1. Na3Er2IrS6 (space group C2/m): HSE06 hybrid DFT (remark: 4f levels left out) computed E_gap 2.92 eV
2. tetragonal HfTe4 (space group P4/mcc): r2SCAN+rVV10 computed E_gap 0.00 eV